Computed values

HSE06 hybrid DFT predicts that Ni3 Rh1 in I4/mmm, #139 (remark: doubtful: the cell isn't fully relaxed; without LO-TO splitting) has a top zone-centre optical mode of 261 cm^-1. MACE-MPA-0 (machine-learned potential) predicts that Al2 Ni3 Pd1 Ti2 in P4̄m2, #115 has an average volume per atom of 13.4 Å3/atom.